DFT results

formula & case & functional & remark & shortest bond length Hf-O [Å] & longest bond length Hf-O [Å] & bond length Hf-Cl (to the adsorbate) [Å] \\
\hline
hydroxylated monoclinic HfO2(-111), with 2.3 terminal OH and 2.3 bridging OH per nm² & surface Hf atom (bonded to 6 O, and to Cl of the adsorbate; 1.9 Å below the adsorbate-free surface's top heavy atom; one of 2 alike) beside the adsorbed product of the step O-MoCl4* + H2O → O-MoCl3(OH)* + HCl (earlier: MoCl5 binds at O-H and loses Cl as HCl), coverage 0.76 per nm² & r²SCAN+rVV10 & the product may have lower forms & 2.00 & 2.30 & 2.89 \\